Calculated properties

1. excess chlorine atom in a-W36Si14N50, avg. across cells: r²SCAN on a learned potential's geometries (remark: a learned potential made the glass; too high, as those sites weren't relaxed in DFT) median relative site energy vs. the most stable site, other sites only 4.88 eV